Computed values

GGA-PBEsol run on HLi4N(0 0 1) surface (I41/a), 12.3 Å thick film finished: electron affinity = 1.40 eV
r²SCAN run on zinc blende AsGa(1 1 0) surface (F-43m), 22.0 Å thick film finished: avg. NN distance rNN = 2.444 angstrom, separation of the film's two opposite outermost atomic planes = 20.50 angstrom, minimum distance between any two atoms = 2.420 angstrom